Calculated properties

We ran DFT-PBEsol on rhombohedral barium metatitanate (+3% strain along the [0001] axis, no transverse cell relaxation) and found that its energy relative to the unstrained cell is 7.611 meV/atom and its uniaxial stress, positive in tension is 6.445 GPa.
When SnSi5 (tin silicide) (#119) (-3% biaxial strain parallel to (001)) is calculated with GFN1-xTB (tight binding), the energy relative to the unstrained cell is 15.84 meV/atom and the mean in-plane stress, positive in tension is -3.702 GPa.
We ran PET-OMat-S (machine-learned potential) on TiCoIr2 (P4mm) (remark: doubtful: the cell is unstable against strain in DFT) and found that its elastic constant C11 is 112.2 GPa, its elastic constant C12 is 330.7 GPa, its elastic constant C13 is 172.9 GPa, its elastic constant C33 is 291.3 GPa and its elastic constant C44 is 78.61 GPa.
When intermetallic TaW2 (#139) is calculated with DFT-r2SCAN, the density of states within about 0.2 eV of the Fermi level is 0.366 states/eV per atom and the mean Fermi velocity is 8.103 10⁵ m/s.
We ran DFT-r2SCAN on Al (Fm-3m) and found that its density of states within about 0.4 eV of the Fermi level is 0.388 states/eV per atom.
When ScGaAlN3 (scandium gallium aluminum nitride) (#107) (shear strain of +1.5% between the [110] and [001] directions) is calculated with DFT-PBEsol (remark: doubtful), the electron effective mass is 0.24 m_e.
When ZrPtGe (zirconium platinum germanide) (#216) (under 12 GPa) is calculated with HSE06@PBE, the calculated band gap is 1.59 eV.
We ran PBE0 on HfSiC2 (R3m) and found that its calculated band gap is 2.73 eV.